At the LDA level, KTaF6 (potassium tantalum fluoride) [R-3, No. 148] shows a ΔEf of -3.4 eV per atom.
At the MACE-MPA-0+D3(BJ) (machine-learned potential) level, H2As2ZrO6 [P-3m1, No. 164] (remark: doubtful: it relaxed to a cell whose proportions differ from the given one's by over 8%) shows a ΔEf of -1.6 eV per atom.
At the HSE level, Au2TiAl intermetallic [Fm-3m, No. 225] shows a ΔEf of -0.5 eV per atom.
At the HSE level, LaY3 intermetallic [P-6m2, No. 187] shows a ΔEf of 0.0 eV per atom.
According to GGA-PBEsol, Cu2HgSnTeSe3 [Cm] has a ΔEf of -0.2 eV per atom.
According to r²SCAN, TaSi2 [P4/nmm] has a ΔEf of -0.3 eV per atom. In the lab, TaSi2 (P6222) shows a formation enthalpy of -27.9 kcal/mol (298 K).
According to r2SCAN+rVV10, TaNi6Cd [P4/mmm] has a ΔEf of -0.1 eV per atom.
According to rVV10, LaSBr [P4/nmm, No. 129] has a ΔEf of -2.4 eV per atom.
According to LDA, TaReSi (tantalum rhenium silicide) [P-62m, No. 189] has a ΔEf of -0.5 eV per atom.
At the r²SCAN level, KLuIn2Br6 (potassium lutetium indium bromide) [R3, No. 146] shows a ΔEf of -1.6 eV per atom.
According to r2SCAN+D4, ordered Sr0.8Ba0.2S [I4/mmm, No. 139] (remark: doubtful: it includes the strain energy of another functional's geometry) has a ΔEf of -2.5 eV per atom.
At the GGA-PBEsol level, Hf2CO [I4_1/amd, No. 141] shows a ΔEf of -1.8 eV per atom.
At the GGA-PBEsol level, ordered Rb0.5K0.5ZnBi [P-3m1, No. 164] shows a ΔEf of -0.3 eV per atom.
According to GGA-PBEsol, InSiP [R3m, No. 160] has a ΔEf of -0.1 eV per atom.
According to LDA, ordered Hf0.2Ti0.8S0.6Se1.4 [P3m1, No. 156] (remark: doubtful: it includes the strain energy of another functional's geometry) has a ΔEf of -1.2 eV per atom.
According to r²SCAN, YCuIn intermetallic [C2/m, No. 12] has a ΔEf of -0.5 eV per atom.